{"formula": "BiMnGaO5(001) slab", "sg": "Pbam, no. 55", "case": "top layer half a plane of Bi2O2, then MnO2, from the bulk band edges", "xc": "HSE06", "E_vac − E_CBM [eV]": 3.12}
{"formula": "Mg4P6ON12(110) slab", "sg": "I-43m, no. 217", "case": "top layer half a plane of P, then 2 N, from the bulk band edges", "xc": "HSE06", "E_vac − E_CBM [eV]": 2.07}